crystal  symmetry  theory  result
double perovskite Ba2SmSbO6  -  r2SCAN  electrons per atom (filled shells, Sb 5p) 1.1; band centre from the valence band top (filled shells, Sb 5p) -3.90 eV; electrons per atom (filled shells, O 2p) 5.1; band centre from the valence band top (filled shells, O 2p) -1.60 eV
Ni2PtUO8  Cmmm, orthorhombic  r2SCAN+U  electrons per atom (filled shells, U 5f) 2.5; band centre from the Fermi level (filled shells, U 5f) -2.50 eV; electrons per atom (filled shells, O 2p) 4.7; band centre from the Fermi level (filled shells, O 2p) -3.34 eV